First-principles data

Compound  Symmetry  System  Method  Lowest zone-center optical phonon frequency (negative if imaginary) [cm⁻¹]
Zr3Te2S  R32, No. 155  (0001) plane strained biaxially by +1.6%  GGA-PBE  110.5